According to BLYP, Se substituting for Cl (next to 6 K) in K2NaCl3 (P-3m1) (under +1.5% of biaxial strain in the (0001) plane ({111} on the underlying cubic axes), 8.33% Se) has a calculated largest spacing between adjacent energy levels near the Fermi level of 3.695 eV and a calculated gap between the highest occupied and lowest unoccupied levels of 0.000 eV.
At the DFT (PBE) level, neutral antisite Si on the Ti sublattice (SiTi) in C5Si4Ti (#160) (supercell size: 40 atoms, reference: pure elements) (remark: doubtful: it includes the strain energy of another functional's geometry) shows a ΔEf of -0.3 eV.